Calculated properties

We ran r2SCAN on a learned potential's paths on Si migration by the vacancy mechanism in GeSi3 (space group P-4m2) (path: the easiest that leads in all three directions) and found that its E_m (3D, own sublattice only) is 2.14 eV.